DFT results

hexagonal WNiP [P-62m, no. 189], -2.4% uniaxial strain parallel to [0001] / rSCAN / calculated band gap: 0.00 eV
tetragonal TiNi6Bi [P4/mmm, no. 123] / PBEsol+DMFT / largest lasting moment of a d shell in the paramagnet: 0.068 μB / largest instantaneous moment of a d shell: 1.600 μB / mass enhancement of the quasiparticles: 1.384
Sn5S2SeTe2 [I4mm] / r2SCAN meta-GGA / median energy of the optical transitions: 1.482 eV
rhombohedral Sn5C2Ge3 [R3m, no. 160] / DFT (PBEsol) / volume: 23.2 Å³ per atom
tetragonal GdZn2SiGe [I4mm, no. 107] / MACE-MPA-0 (machine-learned potential) / volume: 18.3 Å³ per atom
cubic AuZn5 [F-43m, no. 216] / OFR2 / formation energy: 0.01 eV per atom
trigonal In2PdAu3Sn3 [P3m1, no. 156] / r²SCAN+rVV10 / calculated band gap: 0.00 eV
Mn3CoNi4 [P4/mmm], -3% biaxial strain in the (001) plane / r²SCAN+SOC / calculated band gap: 0.00 eV